Computed values

* RuRhCoAl3 in P3m1, Cd substituting for Al (next to 6 Al, 3 Co, 2 Rh and 3 Ru), 1 in 18: DFT-HSE06 density of states within about 0.4 eV of the Fermi level 0.195 states/eV per atom
* Ti2Pd2Au2InAl in P-4m2, neutral In-on-Al antisite, 32-atom cell: DFT-HSE06 density of states within about 0.4 eV of the Fermi level 0.424 states/eV per atom
* hexagonal Nb<sub>2</sub>BAs in P6<sub>3</sub>/mmc, Sb incorporated on the As sublattice, substituted fraction x = 1/8: DFT (LDA) density of states within about 0.4 eV of the Fermi level 0.319 states/eV per atom
* WMoGe2Si2 in Amm2, Zr substituting for W, 1 in 6: MS2 density of states within about 0.4 eV of the Fermi level 0.238 states/eV per atom
* cubic Co<sub>21</sub>Ga<sub>2</sub>B<sub>6</sub> in Fm-3m: HISS (remark: doubtful: the cells may be in different spin or electronic states, so their differences needn't come from the stated change) density of states within about 0.4 eV of the Fermi level 0.315 states/eV per atom, spin polarisation near the Fermi level -48.21 %, largest spin moment on one atom 2.338 μB
* B1 cadmium oxide, W incorporated on the Cd sublattice, substituted fraction x = 1/16: M11-L density of states within about 0.4 eV of the Fermi level 0.211 states/eV per atom
* AlInBi4Se8 in P2/m: DFT-r2SCAN (remark: doubtful: it relaxed to a cell whose proportions differ from the given one's by over 8%) density of states within about 0.4 eV of the Fermi level 0.357 states/eV per atom
* Ta6W5Al in C2/m, neutral Ta vacancy (next to 2 Al, 6 Ta and 6 W), 24-atom cell: r2SCAN+SOC density of states within about 0.4 eV of the Fermi level 0.727 states/eV per atom
* tetragonal MnPd<sub>2</sub>Ga in P4/mmm, Ag incorporated on the Pd sublattice, substituted fraction x = 1/16: BEEF-vdW density of states within about 0.4 eV of the Fermi level 0.561 states/eV per atom, spin polarisation near the Fermi level -58.28 %, net spin moment of the cell 33.19 μB, largest spin moment on one atom 3.801 μB
* MoP2 in Cmc21, Sb substituting for P (4-fold site), 1 in 24: DFT-PBEsol density of states within about 0.4 eV of the Fermi level 0.184 states/eV per atom
* Hf2RuSi2 in P4/mbm, neutral Hf vacancy, 30-atom cell: DFT-r2SCAN density of states within about 0.4 eV of the Fermi level 0.400 states/eV per atom
* monoclinic Ni<sub>7</sub>Sn<sub>8</sub> in P2/m, neutral Sn monovacancy (next to 5 Ni and 1 Sn), calculated in a cell of 30 atoms: SOGGA density of states within about 0.4 eV of the Fermi level 0.504 states/eV per atom